First-principles data

Crystal & Symmetry & System & Theory & Remark & Result \\
\hline
Cr3Fe & R-3m & (0001) surface, 6.4 Å film & MEAM (force field) & - & surface energy 2.39 J/m2 \\
Cs2Al2P2S & C2/m & (010) surface, 5.9 Å film & DFT (LDA) & doubtful: it includes the strain energy of another functional's geometry & surface energy 0.60 J/m2 \\
KSrBi & P4/nmm & - & DFT (LDA) & - & elastic stiffness c44 3.57 GPa; ν$_{VRH}$ 0.343; longitudinal wave velocity of the polycrystalline aggregate 2.422 km/s; polycrystalline transverse sound velocity 1.184 km/s; elastic-constant Debye temperature T$_D$ 114.0 K \\
HfNi5 & F-43m & - & DFT (r2SCAN) & - & cell volume per atom 12.1 Å^3/atom \\
InGa$_3$TeSe$_3$ & Cm & - & PBEsol+D3(BJ) & - & m$_e$* 0.11 m_0 \\
CdSn5Se6 & C2/m & (010) surface, 18.8 Å film & hybrid DFT (HSE06) & - & calculated electronic band gap 0.37 eV \\
InAl2BP4 & Amm2 & Zn substituting for B, 1 in 4 & hybrid DFT (HSE06) & doubtful: it includes the strain energy of another functional's geometry & substitution energy E$_{sub}$ -1.29 eV \\
YAl & - & (001)-cut slab, ≈11 Å thick, Al → In substitution at the outermost Al sites & MGGAC & - & near-Fermi-level density of states (DOS, window half-width ≈ 0.2 eV) 0.692 states/eV per atom \\
In$_2$Al$_2$P$_3$As & Cmm2 & neutral Al-on-In antisite, 32-atom simulation cell, with respect to the elemental phases & DFT (r2SCAN) & - & formation energy -0.66 eV \\
(100)-oriented Ge$_2$C surface & I$\bar{4}$m2 & 5.2 Å thick film & DFT (PBEsol) & - & surface energy 1.38 J/m2 \\
(100)-oriented Ba$_2$Ag$_2$CoO$_2$Se$_2$ surface & I4/mmm & 6.0 Å thick film & DFT (PBEsol) & - & near-Fermi-level density of states (DOS, window half-width ≈ 0.2 eV) 0.341 states/eV per atom; spin polarization near E$_F$ -40.99 %; largest atomic spin magnetic moment 2.202 μB \\
SbSeCl & P3m1 & sheet, 4 layers & DFT (r2SCAN) & - & calculated electronic band gap 0.00 eV \\